Simulation summary

[r2SCAN] Sc3Pt2Zn9 (space group Immm): 3d orbital population per Sc atom (occupied states) = 2.1, DOS-weighted average of E − EF over occupied Sc 3d states = -1.85 eV, 5d orbital population per Pt atom (occupied states) = 9.2, DOS-weighted average of E − EF over occupied Pt 5d states = -3.57 eV, 3d orbital population per Zn atom (occupied states) = 10, DOS-weighted average of E − EF over occupied Zn 3d states = -7.56 eV